DFT results

Sc4PdZn2Ga in R-3m, No. 166 was studied in r2SCAN, where its 3d orbital population per Sc atom (occupied states) equals 2.0, its Sc 3d-band center vs. E_F (occupied states) equals -1.85 eV, its 4d orbital population per Pd atom (occupied states) equals 9.3, its Pd 4d-band center vs. E_F (occupied states) equals -3.64 eV, its 3d orbital population per Zn atom (occupied states) equals 9.9 and its Zn 3d-band center vs. E_F (occupied states) equals -7.40 eV.
arsenolite (arsenic trioxide) in Fd-3m, No. 227 was studied in r²SCAN+rVV10, where its 4s orbital population per As atom (occupied states) equals 1.4, its As 4s-band center vs. VBM (occupied states) equals -6.49 eV, its 4p orbital population per As atom (occupied states) equals 1.7, its As 4p-band center vs. VBM (occupied states) equals -3.10 eV, its 2p orbital population per O atom (occupied states) equals 5.0 and its O 2p-band center vs. VBM (occupied states) equals -2.78 eV.
Within r2SCAN, SrPt2In3 in Cmcm, No. 63 is found to have a 5d orbital population per Pt atom (occupied states) of 9.1, a Pt 5d-band center vs. E_F (occupied states) of -3.45 eV, a 5s orbital population per In atom (occupied states) of 1.2, an In 5s-band center vs. E_F (occupied states) of -6.05 eV, a 5p orbital population per In atom (occupied states) of 2.2 and an In 5p-band center vs. E_F (occupied states) of -3.36 eV.
La3Pd4As4 in Immm was studied in r2SCAN, where its 5d orbital population per La atom (occupied states) equals 2.0, its La 5d-band center vs. E_F (occupied states) equals -2.68 eV, its 4f orbital population per La atom (occupied states) equals 0.2, its La 4f-band center vs. E_F (occupied states) equals -2.11 eV, its 4d orbital population per Pd atom (occupied states) equals 9.2 and its Pd 4d-band center vs. E_F (occupied states) equals -3.36 eV.
Sn3Ge2Te6 in R-3m, No. 166 was studied in r²SCAN+rVV10, where its 5s orbital population per Te atom (occupied states) equals 1.8, its Te 5s-band center vs. E_F (occupied states) equals -11.26 eV, its 5p orbital population per Te atom (occupied states) equals 4.2 and its Te 5p-band center vs. E_F (occupied states) equals -2.83 eV.
magnesium indium telluride in I-42m, No. 121 was studied in r²SCAN+rVV10, where its 5s orbital population per In atom (occupied states) equals 1.1, its In 5s-band center vs. VBM (occupied states) equals -5.80 eV, its 5p orbital population per In atom (occupied states) equals 1.7, its 5s orbital population per Te atom (occupied states) equals 1.8, its Te 5s-band center vs. VBM (occupied states) equals -10.57 eV and its 5p orbital population per Te atom (occupied states) equals 4.6.
Os2B3 in P63/mmc, No. 194 was studied in r2SCAN, where its 5d orbital population per Os atom (occupied states) equals 6.7, its Os 5d-band center vs. E_F (occupied states) equals -4.87 eV, its 2p orbital population per B atom (occupied states) equals 2.4 and its B 2p-band center vs. E_F (occupied states) equals -6.11 eV.
RbYVCl6 in P-31c was studied in r²SCAN+U+rVV10, where its 4p orbital population per Rb atom (occupied states) equals 6.0, its Rb 4p-band center vs. VBM (occupied states) equals -10.43 eV, its 4d orbital population per Y atom (occupied states) equals 1.6, its 3d orbital population per V atom (occupied states) equals 3.6, its V 3d-band center vs. VBM (occupied states) equals -0.82 eV and its 3p orbital population per Cl atom (occupied states) equals 5.5.
AgAl7 in R-3m, No. 166 was studied in r2SCAN, where its 4d orbital population per Ag atom (occupied states) equals 9.8, its Ag 4d-band center vs. E_F (occupied states) equals -5.79 eV, its 3p orbital population per Al atom (occupied states) equals 2.1 and its Al 3p-band center vs. E_F (occupied states) equals -4.44 eV.
SrMg10Pd2 in Fmmm, No. 69 was studied in r2SCAN, where its 4d orbital population per Pd atom (occupied states) equals 9.7 and its Pd 4d-band center vs. E_F (occupied states) equals -3.12 eV.
LaNi3Cu in Imma, No. 74 was studied in r2SCAN, where its 3d orbital population per Cu atom (occupied states) equals 9.7 and its Cu 3d-band center vs. E_F (occupied states) equals -3.10 eV.
Within r2SCAN, Sc4AsS2 in Cmcm, No. 63 is found to have a 3d orbital population per Sc atom (occupied states) of 2.0, a Sc 3d-band center vs. E_F (occupied states) of -2.53 eV, a 4s orbital population per As atom (occupied states) of 1.6, an As 4s-band center vs. E_F (occupied states) of -11.55 eV, a 4p orbital population per As atom (occupied states) of 4.1 and an As 4p-band center vs. E_F (occupied states) of -3.48 eV.
Bi3Mn2O7 in Cm, No. 8 was studied in r²SCAN+U, where its 6s orbital population per Bi atom (occupied states) equals 1.7, its Bi 6s-band center vs. VBM (occupied states) equals -9.70 eV, its 6p orbital population per Bi atom (occupied states) equals 1.4, its Bi 6p-band center vs. VBM (occupied states) equals -4.61 eV, its 3d orbital population per Mn atom (occupied states) equals 5.0 and its Mn 3d-band center vs. VBM (occupied states) equals -3.39 eV.
Within r²SCAN+rVV10, La6MnBi2 in P-62m, No. 189 is found to have a 6s orbital population per Bi atom (occupied states) of 1.6, a Bi 6s-band center vs. E_F (occupied states) of -10.90 eV, a 6p orbital population per Bi atom (occupied states) of 3.6 and a Bi 6p-band center vs. E_F (occupied states) of -2.53 eV.
La2MgNiO6 in R-3, No. 148 was studied in r²SCAN+U, where its 5d orbital population per La atom (occupied states) equals 1.1, its La 5d-band center vs. VBM (occupied states) equals -2.33 eV, its 4f orbital population per La atom (occupied states) equals 0.2, its La 4f-band center vs. VBM (occupied states) equals -1.47 eV, its 3d orbital population per Ni atom (occupied states) equals 7.9 and its Ni 3d-band center vs. VBM (occupied states) equals -3.72 eV.
La2PtGe6 in C2/m was studied in r2SCAN, where its 4s orbital population per Ge atom (occupied states) equals 1.4, its Ge 4s-band center vs. E_F (occupied states) equals -8.65 eV, its 4p orbital population per Ge atom (occupied states) equals 2.7 and its Ge 4p-band center vs. E_F (occupied states) equals -3.20 eV.
Within r²SCAN+rVV10, KGdSiS4 in P21, No. 4 is found to have a 3p orbital population per K atom (occupied states) of 6.0, a K 3p-band center vs. VBM (occupied states) of -12.68 eV, a 5d orbital population per Gd atom (occupied states) of 1.7, a 4f orbital population per Gd atom (occupied states) of 7.1, a Gd 4f-band center vs. VBM (occupied states) of -4.08 eV and a 3p orbital population per Si atom (occupied states) of 2.2.
BaF2 in P63/mmc was studied in r2SCAN, where its 5p orbital population per Ba atom (occupied states) equals 5.9, its Ba 5p-band center vs. VBM (occupied states) equals -9.17 eV, its 2p orbital population per F atom (occupied states) equals 5.8 and its F 2p-band center vs. VBM (occupied states) equals -1.37 eV.
Within r2SCAN, BaHfSi2O7 in C2 is found to have a 2p orbital population per O atom (occupied states) of 5.1 and an O 2p-band center vs. VBM (occupied states) of -2.42 eV.
Within r²SCAN+U, tetragonal Tl-2201 is found to have a 6s orbital population per Tl atom (occupied states) of 1.0, a Tl 6s-band center vs. VBM (occupied states) of -6.77 eV, a 6p orbital population per Tl atom (occupied states) of 0.7, a Tl 6p-band center vs. VBM (occupied states) of -4.33 eV, a 5p orbital population per Ba atom (occupied states) of 5.9 and a Ba 5p-band center vs. VBM (occupied states) of -11.50 eV.
Y6GaSi2 in Immm was studied in r2SCAN, where its 3p orbital population per Si atom (occupied states) equals 3.1 and its Si 3p-band center vs. E_F (occupied states) equals -2.61 eV.
Ba2PdAuBi2 in P-6m2, No. 187 was studied in r²SCAN+rVV10, where its 5p orbital population per Ba atom (occupied states) equals 6.0, its Ba 5p-band center vs. E_F (occupied states) equals -13.50 eV, its 4d orbital population per Pd atom (occupied states) equals 9.5, its Pd 4d-band center vs. E_F (occupied states) equals -2.22 eV, its 5d orbital population per Au atom (occupied states) equals 9.8 and its Au 5d-band center vs. E_F (occupied states) equals -4.37 eV.
Fe3B7O14 in Cc, No. 9 was studied in r²SCAN+U, where its 3d orbital population per Fe atom (occupied states) equals 6.0, its Fe 3d-band center vs. VBM (occupied states) equals -4.34 eV, its 2p orbital population per B atom (occupied states) equals 1.1, its B 2p-band center vs. VBM (occupied states) equals -7.27 eV, its 2p orbital population per O atom (occupied states) equals 5.0 and its O 2p-band center vs. VBM (occupied states) equals -4.95 eV.
tungsten sulfoselenide in P-6m2, No. 187 was studied in r²SCAN+rVV10, where its 5d orbital population per W atom (occupied states) equals 4.9, its W 5d-band center vs. VBM (occupied states) equals -3.57 eV, its 4p orbital population per Se atom (occupied states) equals 4.2, its Se 4p-band center vs. VBM (occupied states) equals -3.63 eV, its 3p orbital population per S atom (occupied states) equals 4.3 and its S 3p-band center vs. VBM (occupied states) equals -4.36 eV.
Within r2SCAN, Mg8Sn4Bi in Pm-3m, No. 221 is found to have a 6p orbital population per Bi atom (occupied states) of 3.9 and a Bi 6p-band center vs. E_F (occupied states) of -3.67 eV.
Within r2SCAN, Ba2NiPdZn6 in Fm-3m, No. 225 is found to have a 5p orbital population per Ba atom (occupied states) of 6.0, a Ba 5p-band center vs. E_F (occupied states) of -14.17 eV, a 3d orbital population per Ni atom (occupied states) of 9.1, a Ni 3d-band center vs. E_F (occupied states) of -2.16 eV, a 4d orbital population per Pd atom (occupied states) of 9.6 and a Pd 4d-band center vs. E_F (occupied states) of -3.50 eV.
Ba2Ca2Bi3 in C2/m, No. 12 was studied in r²SCAN+rVV10, where its 5p orbital population per Ba atom (occupied states) equals 6.0, its Ba 5p-band center vs. VBM (occupied states) equals -13.65 eV, its 6s orbital population per Bi atom (occupied states) equals 1.8, its Bi 6s-band center vs. VBM (occupied states) equals -9.80 eV, its 6p orbital population per Bi atom (occupied states) equals 4.8 and its Bi 6p-band center vs. VBM (occupied states) equals -1.24 eV.
Within r²SCAN+rVV10, Fr2SeBr4 in I4/mmm, No. 139 is found to have a 4p orbital population per Se atom (occupied states) of 3.8, a Se 4p-band center vs. VBM (occupied states) of -2.69 eV, a 4p orbital population per Br atom (occupied states) of 5.5 and a Br 4p-band center vs. VBM (occupied states) of -1.86 eV.
Within r2SCAN, GdPaRu2 in P4/mmm, No. 123 is found to have a 5d orbital population per Gd atom (occupied states) of 2.0, a Gd 5d-band center vs. E_F (occupied states) of -2.22 eV, a 4f orbital population per Gd atom (occupied states) of 7.0, a Gd 4f-band center vs. E_F (occupied states) of -5.26 eV, a 6d orbital population per Pa atom (occupied states) of 3.0 and a Pa 6d-band center vs. E_F (occupied states) of -3.29 eV.
Within r2SCAN, Pd4Ga3Al in R3, No. 146 is found to have a 3p orbital population per Al atom (occupied states) of 2.0 and an Al 3p-band center vs. E_F (occupied states) of -4.02 eV.
Within r2SCAN, ScVPd6 in P4/mmm, No. 123 is found to have a 3d orbital population per Sc atom (occupied states) of 1.7, a Sc 3d-band center vs. E_F (occupied states) of -2.73 eV, a 3d orbital population per V atom (occupied states) of 3.6, a V 3d-band center vs. E_F (occupied states) of -2.01 eV, a 4d orbital population per Pd atom (occupied states) of 9.3 and a Pd 4d-band center vs. E_F (occupied states) of -2.96 eV.
Within r2SCAN, Nb5GaB2 in I4/mcm, No. 140 is found to have a 4d orbital population per Nb atom (occupied states) of 4.1, a Nb 4d-band center vs. E_F (occupied states) of -2.04 eV, a 4s orbital population per Ga atom (occupied states) of 1.0, a Ga 4s-band center vs. E_F (occupied states) of -6.89 eV, a 4p orbital population per Ga atom (occupied states) of 2.4 and a Ga 4p-band center vs. E_F (occupied states) of -2.25 eV.